Simulation summary

* monoclinic C20H14 [P2_1]: r2SCAN+rVV10 energy above hull 222 meV/atom, cohesive energy 5.41 eV/atom, density 1.32 g/cm³
* orthorhombic MnCuP [Pnma]: hybrid DFT (HSE06) calculated band gap 0.49 eV
* rhombohedral AuSb3 [R-3m]: r2SCAN+rVV10 mean Bader charge (Au) -0.58 e, mean Bader charge (Sb) 0.19 e
* CuV4O11 [Cm]: r2SCAN shifted to the HSE06 gap refractive index at 589 nm (nearly perpendicular to the ab plane) 2.45, refractive index at 589 nm (along b) 2.49, refractive index at 589 nm (at 3° from a) 2.61
* monoclinic Pd8CuAl2 [C2/m]: DFT (r2SCAN) quadrupole coupling size (Al) 3.78 MHz, highest NQR line (Al) 1.11 MHz
* hexagonal Cr3S4 [P6_3/m]: DFT (r2SCAN) resistivity times mean free path along worst axis 57.4 ×10⁻¹⁶ Ω m²
* K2ScPaSe4 [P2/m]: r2SCAN+rVV10 nearest neighbours (Sc–Se) 2.78 Å, nearest neighbours (Pa–Se) 2.88 Å, nearest neighbours (K–Se) 3.19 Å
* Sr8Mn2PtN8 [C2/m]: DFT (r2SCAN) sizes of spin moments (with spin-orbit coupling, Mn) 1.22 μB, sizes of spin moments (with spin-orbit coupling, Pt) 0.29 μB
* orthorhombic SrTm2S4 [Pnma]: DFT (r2SCAN) (remark: 4f levels left out) gap slope with pressure -45.6 meV/GPa, calculated gap slope with log volume 3.12 eV, calculated least direct gap slope with log volume 3.12 eV, hydrostatic bulk modulus 68.5 GPa
* rhombohedral MnV2Se4S2 [R3m]: r2SCAN+rVV10 formation energy -0.75 eV per atom
* orthorhombic Sr2Rh3Ge2 [Pmma]: DFT (r2SCAN) absorption of a small sphere in water (400 to 700 nm) 18 μm²/μm³, absorption of a small sphere in water (700 to 1350 nm) 4.8 μm²/μm³
* trigonal CsYGeI6 [P312]: r2SCAN+rVV10 mean Bader basin volume (Cs) 40.9 Å³, mean Bader basin volume (Y) 15.9 Å³, mean Bader basin volume (Ge) 19.2 Å³, mean Bader basin volume (I) 52.8 Å³